Computed values

non-crystalline InGaZnO4 with an adsorbate-free surface, reaction SiH(NMe2)3 → SiH(NMe2)2* + NMe2* (dissociative adsorption), A_cell = 1.16 nm² by r2SCAN+rVV10 (remark: one patch of a glass that a learned potential made) => length of the new Si-O bond in the product 1.68 Å, length of the new N-In bond in the product 2.10 Å
β-Si3N4(0001) with 6.0 NH2 and 6.0 NH per nm², etch step (*N)2(*NH)SiCl + H2O(g) → (*N)2(*NH)Si(OH) + HCl(g) (H2O replacing Cl), 1.50 nm² cell by r2SCAN+rVV10 => length of the new Si-O bond in the product 1.67 Å